DFT results

We ran HSE06 on Re on Zn's site in MgZnO2 (Pmc21) (an ordered alloy, with the pure elements as reservoirs) (remark: a hybrid suits this metal reservoir poorly; not checked against measurements) and found that its formation energy with Fermi level at valence band top (charge 0) is 5.39 eV.

When Gd substituting for Zn in sphalerite ZnSe (with chemical potentials relative to the elements of 0 eV for Gd and 0 eV for Zn) is calculated with r2SCAN with HSE06 band edges + a hydrogenic model with r2SCAN's band mass (remark: the guest's 4f shell is frozen; not checked against measurements), the formation energy with Fermi level at valence band top (charge 0) is -0.58 eV.

When Re substituting for Al in normal spinel MgAl$_{2}$O$_{4}$ (in the growth that favours it most, with chemical potentials relative to the elements of 0 eV for Re and -4.72 eV for Al) is calculated with r2SCAN with HSE06 band edges (remark: not checked against measurements), the formation energy with Fermi level at valence band top (charge +2) is -3.91 eV, the formation energy with Fermi level at valence band top (charge +1) is -2.17 eV, the formation energy with Fermi level at valence band top (charge 0) is 2.47 eV, the formation energy with Fermi level at valence band top (charge -1) is 8.23 eV, the formation energy with Fermi level at valence band top (charge -2) is 15.08 eV and the formation energy with Fermi level in mid gap is 1.42 eV.

We ran HSE06 on Ru substituting for Zr in antiferroelectric PbZrO$_{3}$ (with the pure elements as reservoirs) (remark: a hybrid suits this metal reservoir poorly; not checked against measurements) and found that its formation energy with Fermi level at valence band top (charge -1) is 10.06 eV, its formation energy with Fermi level at valence band top (charge -2) is 12.72 eV and its formation energy with Fermi level at valence band top (charge -4) is 19.48 eV.

When Rh substituting for Ga in luzonite Ga$_{3}$AlAs$_{4}$ (P$\bar{4}$3m) (an ordered alloy, with the pure elements as reservoirs) is calculated with HSE06 (remark: a hybrid suits this metal reservoir poorly; not checked against measurements), the formation energy with Fermi level at valence band top (charge -2) is 4.16 eV.

When Sr substituting for Ga in GaAlSb$_{2}$ (P$\bar{4}$m2) (an ordered alloy, in the growth that favours it most, with chemical potentials relative to the elements of -2.3 eV for Sr and -0.35 eV for Ga) is calculated with r2SCAN+rVV10 with HSE06 band edges (remark: not converged with the cell's size; not checked against measurements), the formation energy with Fermi level at valence band top (charge 0) is 2.86 eV, the formation energy with Fermi level at valence band top (charge -1) is 2.96 eV and the formation energy with Fermi level in mid gap is 2.41 eV.

When Re on Hf's site in HfZrO4 (P21) (an ordered alloy, in the growth that favours it most, with chemical potentials relative to the elements of 0 eV for Re and -6.48 eV for Hf) is calculated with r2SCAN with HSE06 band edges (remark: an unsure finite-size correction; not checked against measurements), the formation energy with Fermi level at valence band top (charge -5) is 24.73 eV.

We ran r2SCAN with HSE06 band edges + a polaron self-interaction correction on Ba substituting for Y in trigonal YOF (in the growth that favours it most, with chemical potentials relative to the elements of -5.53 eV for Ba and -8.04 eV for Y) (remark: not checked against measurements) and found that its formation energy with Fermi level at valence band top (charge 0) is 2.86 eV.

When Re on Zr's site in ZrO2 (P42/nmc) (with the pure elements as reservoirs) is calculated with HSE06 (remark: a hybrid suits this metal reservoir poorly; not checked against measurements), the formation energy with Fermi level at valence band top (charge +3) is -0.50 eV.

When Rh substituting for Si in Si$_{2}$CN$_{4}$ (Aea2) (with chemical potentials relative to the elements of 0 eV for Rh and -2.98 eV for Si) is calculated with r2SCAN with HSE06 band edges (remark: the host itself is unstable; the chemical potentials are unsure; an unsure finite-size correction; not checked against measurements), the formation energy with Fermi level at valence band top (charge -3) is 15.47 eV, the formation energy with Fermi level at valence band top (charge -4) is 20.70 eV and the formation energy with Fermi level at valence band top (charge -5) is 26.95 eV.

When Ca substituting for Mo in 2H-MoSe$_{2}$ (in the growth that favours it most, with chemical potentials relative to the elements of -4.65 eV for Ca and -2.27 eV for Mo) is calculated with r2SCAN+rVV10 with HSE06 band edges (remark: not checked against measurements), the formation energy with Fermi level at valence band top (charge 0) is 4.31 eV, the formation energy with Fermi level at valence band top (charge -1) is 4.71 eV, the formation energy with Fermi level at valence band top (charge -2) is 5.60 eV and the formation energy with Fermi level in mid gap is 4.01 eV.

When the Pd interstitial in corundum-type Ga$_{2}$O$_{3}$ (with the pure elements as reservoirs) is calculated with HSE06 (remark: a lower state may be missing; the guest may have taken a host atom's site; a hybrid suits this metal reservoir poorly; not checked against measurements), the formation energy with Fermi level at valence band top (charge +4) is -3.95 eV.